Simulation summary

According to GGA-PBEsol, CaY2Te3 (calcium yttrium telluride) (space group P-3m1) has a formation energy of -1.48 eV/atom.

According to HSE, the Co-Pt compound CoPt5 (space group Cmmm) (remark: doubtful: it includes the strain energy of another functional's geometry) has a formation energy of -0.30 eV/atom.

According to revTPSS, ordered Sn0.75Ge0.25Te (space group Amm2) (remark: doubtful: it includes the strain energy of another functional's geometry) has a formation energy of -0.19 eV/atom.

According to r2SCAN+D3(BJ)-ATM+SOC, V2CSn MAX phase (remark: doubtful: it includes the strain energy of another functional's geometry) has a formation energy of -0.43 eV/atom.

At the r2SCAN+D3(BJ) level, the V-Rh compound V4Rh5 (space group I4/mmm) shows a formation energy of -0.35 eV/atom.

At the SevenNet-0 (machine-learned potential) level, ordered Ti4Al0.5Ga2.5 (space group C2/m) shows a formation energy of -0.37 eV/atom.

According to r²SCAN, Cr2HfVN4 (space group R3m) has a formation energy of -1.12 eV/atom.

At the r²SCAN level, the Sc-Cu-Ag compound ScCu3Ag2 (space group R3m) shows a formation energy of -0.13 eV/atom.